{"formula": "tetragonal ZnCdMg2Se4(110)", "sg": "I-42m, no. 121", "case": "top layer Se, then 2 Mg and, on the other side, top layer CdZnSe2, then Se", "xc": "r2SCAN+rVV10", "mean specific surface energy [J/m2]": 0.57, "azimuthally averaged mean surface stress (tensile > 0) [N/m]": 0.2}